r2SCAN (our DFT code) predicts that a Σ5(210) cobalt grain boundary with sulfur occupying interstitial position 1 has a segregation energy per defect of -1.96 eV and a boundary energy of -0.811 J/m².
r²SCAN predicts that a (11-21) grain boundary in Ru with O in hole 1 and C in hole 3 has a segregation energy per defect of -0.431 eV, a boundary energy of 0.361 J/m², an excess volume of 0.741 Å and a specific resistance of 0.8295 fΩ m².
PET-MAD (a learned potential) gives a Σ9(114) grain boundary in Mo with its tight atom taken out a segregation energy per defect of -2.63 eV and an excess volume of 0.226 Å.
r2SCAN (our DFT code, relaxing) predicts that the Σ7(123) GB of Mo doped interstitially with S at position 1 and C at position 3 and substitutionally with S at the tight site has a segregation energy per defect of -1.96 eV, an excess volume of 1.62 Å and a specific resistance of 1.715 fΩ m².
PET-MAD (a learned potential) gives the Ru(10-14) GB with S_i at site 1 and S_Ru at the small-volume site a segregation energy per defect of -0.886 eV, a boundary energy of 0.523 J/m² and an excess volume of 0.933 Å.
PET-MAD (a learned potential) gives a (11-22) grain boundary in ruthenium with interstitial carbon at both site 1 and site 3 a segregation energy per defect of -0.156 eV, a boundary energy of 0.324 J/m² and an excess volume of 0.636 Å.
PET-MAD (a learned potential) gives a Σ3(111) grain boundary in Rh with F for its roomy atom and F for its tight atom, in a 3-fold cell a segregation energy per defect of -0.546 eV, a boundary energy of -0.899 J/m² and an excess volume of 1.33 Å.
PET-MAD (a learned potential) predicts that the Cu Σ19(116) GB with S_i at site 1, S_Cu at the loose site and V_Cu at the tight site has a segregation energy per defect of -0.482 eV and an excess volume of 1.01 Å.
PET-MAD (a learned potential) predicts that a Σ11(113) iridium grain boundary containing interstitial oxygen at position 1 in a 2-fold supercell has a segregation energy per defect of -0.525 eV, a boundary energy of 0.109 J/m² and an excess volume of 0.484 Å.
LDA (Quantum ESPRESSO, on a learned potential's structure) predicts that a Σ17(410) grain boundary in Mo with B at interstitial site 1 has a segregation energy per defect of -3.76 eV and a boundary energy of 0.588 J/m².
LDA (Quantum ESPRESSO, on a learned potential's structure) gives a Σ13(320) copper grain boundary with S substituted at the spacious site and one C atom in interstitial void 1 a segregation energy per defect of -0.576 eV and a boundary energy of 0.107 J/m².
PET-MAD (a learned potential) gives a (10-11) GB in Ru (2× supercell) with interstitial C at site 1 and S substituting for Ru at the expanded site a segregation energy per defect of -0.213 eV, a boundary energy of 0.14 J/m² and an excess volume of 0.821 Å.